DFT results

EAM (force field) run on WCu4Al3 (P4/mmm) (remark: without LO-TO splitting) finished: highest-frequency Γ mode without LO–TO splitting = 276 1/cm
PBEsol+D3(BJ)-ATM+SOC run on BeGaAlTe4 (I-4) (remark: without LO-TO splitting) finished: highest-frequency Γ mode without LO–TO splitting = 484 1/cm